Simulation summary

tetragonal SrBeTiPb2 (P4/nmm), +1.5% equibiaxial strain in (001); GGA-PBE (remark: doubtful); net magnetic moment μ 0.3 μ_B/atom